DFT results

At the LDA level, Li4Sn2S5O (space group Cm, #8) (remark: doubtful: it includes the strain energy of another functional's geometry) shows an energy of mixing from Li2SnO3 and Li2SnS3 in the Cmc21 structure of 37.22 meV/atom.